First-principles data

DFT-PBEsol run on In3AuAs2Te2 (P-4m2) (remark: without LO-TO splitting) finished: ω_max(Γ) = 205 cm-1
LC-ωPBE run on In6NP2As3 (P3m1), (0001) biaxial strain, ε = -1% finished: calculated smallest direct gap = 3.833 eV, energy difference ΔE with respect to the unstrained lattice = 2.489 meV atom⁻¹, direction-averaged in-plane stress σip (positive for tension) = -1.680 GPa